DFT results

Task: estimate the PET-OMat-S (machine-learned potential) result for tetragonal lanthanum copper vanadium oxide (La2CuVO6) (P4/mmm).
Answer: lowest optical phonon at the zone centre (negative if imaginary) -89.53 cm⁻¹

Task: estimate the GGA-PBEsol result for Cd2HgTe3 (I-4m2) (-2.4% biaxial strain in the (001) plane, other dimensions held).
Answer: lowest optical phonon at the zone centre (negative if imaginary) 18.32 cm⁻¹

Q: What does SevenNet-0 (machine-learned potential) give for cubic intermetallic TiNbFe4 (F-43m)?
A: The lowest optical phonon at the zone centre (negative if imaginary) is 104.2 cm⁻¹.

Task: estimate the GGA-PBE result for an ultrathin sheet of platinum(IV) selenide (PtSe2).
Answer: lowest optical phonon at the zone centre (negative if imaginary) 172.3 cm⁻¹

Q: What does PET-OMat-S (machine-learned potential) give for orthorhombic Si3GePd2 (F222) (remark: doubtful: it relaxed to a cell whose proportions differ from the given one's by over 8%)?
A: The lowest optical phonon at the zone centre (negative if imaginary) is -90.36 cm⁻¹.

Q: What does Stillinger-Weber (force field) give for rhombohedral HgZnSeTe (R3m) ((10-10) plane strained biaxially by -3%, remaining dimensions unchanged)?
A: The lowest optical phonon at the zone centre (negative if imaginary) is 57.01 cm⁻¹.

Q: What does PBE+D3(BJ) give for monoclinic Sn4Se5S3 (Cm) (uniaxially strained by +4.5% along [001])?
A: The lowest optical phonon at the zone centre (negative if imaginary) is 58.78 cm⁻¹.

Q: What does GGA-PBE give for cubic double perovskite Cs2NaBiF6?
A: The lowest optical phonon at the zone centre (negative if imaginary) is 35.59 cm⁻¹.

Q: What does SevenNet-0 (machine-learned potential) give for HfTaTiN3 (Imm2)?
A: The lowest optical phonon at the zone centre (negative if imaginary) is -49.17 cm⁻¹.

Q: What does SevenNet-l3i5 (machine-learned potential) give for rhombohedral lead cadmium telluride (PbCdTe2) (R3m)?
A: The lowest optical phonon at the zone centre (negative if imaginary) is 12.88 cm⁻¹.

Q: What does GGA-PBEsol give for L10 NiFe (P4/mmm) (uniaxially strained by +2% along [001])?
A: The lowest optical phonon at the zone centre (negative if imaginary) is 204.6 cm⁻¹.

Q: What does PET-OMat-S (machine-learned potential) give for tetragonal CdMg3SeTe3 (P4/mmm)?
A: The lowest optical phonon at the zone centre (negative if imaginary) is -75.30 cm⁻¹.

Q: What does GGA-PBE give for rhombohedral Na2Li2SSe (R3m)?
A: The lowest optical phonon at the zone centre (negative if imaginary) is 83.20 cm⁻¹.

Q: What does PET-OMAD-S (machine-learned potential) give for tetragonal B7N6P (I-4m2)?
A: The lowest optical phonon at the zone centre (negative if imaginary) is 243.5 cm⁻¹.

Task: estimate the GGA-PBEsol result for tetragonal barium zirconium titanium oxide (Ba2ZrTiO6) (P4mm) (-3% isotropic strain within the (110) plane).
Answer: lowest optical phonon at the zone centre (negative if imaginary) -78.11 cm⁻¹

Q: What does PBE+D3 give for hexagonal intermetallic LiBaBi (P-62m) (uniaxially strained by -1% along [0001])?
A: The lowest optical phonon at the zone centre (negative if imaginary) is 45.94 cm⁻¹.

Q: What does PET-OMAD-S (machine-learned potential) give for cubic tin germanide (SnGe) (F-43m) ((001) plane strained biaxially by +3%, remaining dimensions unchanged)?
A: The lowest optical phonon at the zone centre (negative if imaginary) is 209.8 cm⁻¹.

Task: estimate the PET-OMAD-S (machine-learned potential) result for tellurium-I (+2.25% [1-100] uniaxial strain, lateral dimensions fixed).
Answer: lowest optical phonon at the zone centre (negative if imaginary) 70.93 cm⁻¹

Task: estimate the MACE-MPA-0 (machine-learned potential) result for orthorhombic Ge2ZrHfO6 (Pmm2).
Answer: lowest optical phonon at the zone centre (negative if imaginary) -216.4 cm⁻¹

Task: estimate the PET-MAD-S 1.6 (machine-learned potential) result for tetragonal intermetallic PtCuAl4 (P4/mmm).
Answer: lowest optical phonon at the zone centre (negative if imaginary) 80.91 cm⁻¹

Q: What does rigid-ion Morse (force field) give for monoclinic barium zirconium oxide (BaZr2O5) (C2/m)?
A: The lowest optical phonon at the zone centre (negative if imaginary) is 43.48 cm⁻¹.

Task: estimate the PBE+D3 result for rhombohedral GaBP2 (R3m).
Answer: lowest optical phonon at the zone centre (negative if imaginary) 142.4 cm⁻¹

Task: estimate the non-SCC DFTB (tight binding) result for α-cristobalite silicon(IV) oxide (P4_12_12) (under an applied pressure of 3 GPa).
Answer: lowest optical phonon at the zone centre (negative if imaginary) 70.13 cm⁻¹

Q: What does GGA-PBE give for monoclinic manganese iron gallium fluoride (MnFeGa2F10) (C2/m)?
A: The lowest optical phonon at the zone centre (negative if imaginary) is 37.06 cm⁻¹.

Q: What does GGA-PBE give for an ultrathin sheet of InBiPBr (biaxial strain ε∥ = +1%)?
A: The lowest optical phonon at the zone centre (negative if imaginary) is 51.26 cm⁻¹.

Q: What does SevenNet-l3i5 (machine-learned potential) give for monoclinic nickel cadmium zinc oxide (NiCdZn2O4) (Cm)?
A: The lowest optical phonon at the zone centre (negative if imaginary) is 58.05 cm⁻¹.

Task: estimate the GGA-PBE result for tetragonal calcium copper oxide (CaCu2O2) (I4_1/amd).
Answer: lowest optical phonon at the zone centre (negative if imaginary) -26.24 cm⁻¹, mean electronic relative permittivity 6.405 and long-wavelength refractive index (mean over directions) 2.531

Task: estimate the GGA-PBEsol result for TaGa3 (I4/mmm) (+1% biaxial strain in the (001) plane).
Answer: lowest optical phonon at the zone centre (negative if imaginary) 89.94 cm⁻¹

Q: What does GGA-PBEsol give for hcp iridium (-1% isotropic strain within the (0001) plane)?
A: The lowest optical phonon at the zone centre (negative if imaginary) is 126.8 cm⁻¹.

Task: estimate the SevenNet-0 (machine-learned potential) result for orthorhombic magnesium cobalt oxide (MgCo2O3) (Imm2) (remark: not the ground state).
Answer: lowest optical phonon at the zone centre (negative if imaginary) 96.71 cm⁻¹

Task: estimate the PET-MAD-S 1.6 (machine-learned potential) result for hexagonal calcium indium phosphide (CaIn2P2) (P6_3/mmc) (in the SrIn2P2 lattice).
Answer: lowest optical phonon at the zone centre (negative if imaginary) 40.12 cm⁻¹

Task: estimate the GGA-PBEsol result for wurtzite gallium monophosphide (+1% [11-20] uniaxial strain, lateral dimensions fixed).
Answer: lowest optical phonon at the zone centre (negative if imaginary) 73.69 cm⁻¹